{"formula": "MgSnAsP", "sg": "I212121", "case": "at 300 K", "xc": "r²SCAN+rVV10", "κL [W/(m K)]": 13, "isotopically pure κph [W/(m K)]": 13, "κph with boundary scattering for 100 nm grains [W/(m K)]": 5.0, "lattice thermal diffusivity (D_lat) [mm²/s]": 8.8, "heat capacity at constant volume (Cv) [MJ/(m³ K)]": 1.45, "anharmonic phonon linewidth as a percentage of phonon frequency (weighted by heat capacity)": 0.84}
{"formula": "RhSbP", "sg": "P21/c", "case": "at 600 K", "xc": "r²SCAN", "κL [W/(m K)]": 12, "isotopically pure κph [W/(m K)]": 12, "κph with boundary scattering for 100 nm grains [W/(m K)]": 6.3, "lattice thermal diffusivity (D_lat) [mm²/s]": 5.3, "heat capacity at constant volume (Cv) [MJ/(m³ K)]": 2.18, "anharmonic phonon linewidth as a percentage of phonon frequency (weighted by heat capacity)": 0.93}
{"formula": "GeSi", "sg": "P-3m1", "case": "at 300 K", "xc": "r²SCAN", "κL [W/(m K)]": 66, "isotopically pure κph [W/(m K)]": 75, "κph with boundary scattering for 100 nm grains [W/(m K)]": 22, "lattice thermal diffusivity (D_lat) [mm²/s]": 39, "heat capacity at constant volume (Cv) [MJ/(m³ K)]": 1.67, "anharmonic phonon linewidth as a percentage of phonon frequency (weighted by heat capacity)": 0.32}
{"formula": "monoclinic SrCoAs2O7", "sg": "P21/c", "case": "600 K", "xc": "r²SCAN+U", "κL [W/(m K)]": 1.5, "isotopically pure κph [W/(m K)]": 1.5, "κph with boundary scattering for 100 nm grains [W/(m K)]": 1.3, "lattice thermal diffusivity (D_lat) [mm²/s]": 0.53, "heat capacity at constant volume (Cv) [MJ/(m³ K)]": 2.72, "anharmonic phonon linewidth as a percentage of phonon frequency (weighted by heat capacity)": 4.8}
{"formula": "trigonal BaTiTeO6", "sg": "P312", "case": "600 K", "xc": "r²SCAN", "lattice thermal conductivity (κl) along [100] [W/(m K)]": 3.0, "lattice thermal conductivity along the b axis [W/(m K)]": 3.0, "LTC along the c-axis [W/(m K)]": 1.7}
{"formula": "tetragonal copper monoxide (CuO)", "sg": "I4/m", "case": "600 K", "xc": "r²SCAN", "lattice thermal conductivity (κl) along [100] [W/(m K)]": 7.9, "lattice thermal conductivity along the b axis [W/(m K)]": 7.9, "LTC along the c-axis [W/(m K)]": 18}
{"formula": "HfZrO4", "sg": "I41md", "case": "at 600 K", "xc": "r²SCAN", "lattice thermal conductivity (κl) along [100] [W/(m K)]": 6.3, "lattice thermal conductivity along the b axis [W/(m K)]": 6.3, "LTC along the c-axis [W/(m K)]": 8.8}
{"formula": "trigonal thulium oxysulfide (Tm2O2S)", "sg": "P-3m1", "case": "300 K", "xc": "r²SCAN", "lattice thermal conductivity (κl) along [100] [W/(m K)]": 18, "lattice thermal conductivity along the b axis [W/(m K)]": 18, "LTC along the c-axis [W/(m K)]": 12}